Simulation summary

According to AM05, the point defect Ca<sub>Mg</sub> in MgRhSb [F-43m, no. 216] (1 of 8 replaced) (remark: doubtful: it includes the strain energy of another functional's geometry) has a substitutional energy of -0.2 eV.

According to PBEsol, the point defect Ag<sub>Mg</sub> in LaMg<sub>4</sub>Y [F-43m, no. 216] (1 of 32 replaced) has a substitutional energy of -0.4 eV.

According to r²SCAN, the point defect Ti<sub>Zr</sub> in Nb<sub>4</sub>Ta<sub>3</sub>Zr [P4/mmm, no. 123] (1 of 4 replaced) has a substitutional energy of -0.2 eV.

According to HSE06, the point defect Au<sub>Ag</sub> in AgHfPd<sub>6</sub> [P4/mmm, no. 123] (1 of 4 replaced) (remark: doubtful: it includes the strain energy of another functional's geometry) has a substitutional energy of -0.2 eV.

At the rev-vdW-DF2 level, the point defect Ir<sub>Nb</sub> in 2H-niobium disulphide (1 of 8 replaced) (remark: doubtful: it includes the strain energy of another functional's geometry) shows a substitutional energy of 1.8 eV.

According to PBEsol, the point defect Te<sub>P</sub> (site 2 of 2) in AsGa<sub>4</sub>NP<sub>2</sub> [Cm, no. 8] (1 of 8 replaced) has a substitutional energy of 1.0 eV.

According to PBEsol, the point defect I<sub>Cl</sub> (site 2 of 3) in Cl<sub>6</sub>HgK<sub>2</sub>Mn [P-1, no. 2] (1 of 18 replaced) (remark: not the ground state) has a substitutional energy of 0.7 eV.

At the LDA level, Pb substituting for Ta in Ta2NbB6 [P-31m] (1 in 6) (remark: doubtful: it includes the strain energy of another functional's geometry) shows a substitutional energy of 8.1 eV.

At the HSE06 level, the point defect Ge<sub>In</sub> in HfIn<sub>2</sub>O<sub>7</sub>Si [Cm, no. 8] (1 of 6 replaced) (remark: doubtful: it includes the strain energy of another functional's geometry) shows a substitutional energy of 2.3 eV.

According to r²SCAN, the point defect Sn<sub>As</sub> in As<sub>2</sub>In<sub>7</sub>Sb<sub>5</sub> [C2/m, no. 12] (1 of 6 replaced) (remark: doubtful) has a substitutional energy of 0.6 eV.

At the rVV10 level, the point defect Pt<sub>Ti</sub> in Se<sub>4</sub>TiZr [P2/m, no. 10] (1 of 4 replaced) shows a substitutional energy of 2.7 eV.

At the LDA level, the point defect Zr<sub>Nb</sub> (8-fold site) in InNb<sub>3</sub>Ru<sub>4</sub> [R-3m, no. 166] (1 of 12 replaced) (remark: doubtful: it includes the strain energy of another functional's geometry) shows a substitutional energy of -1.0 eV.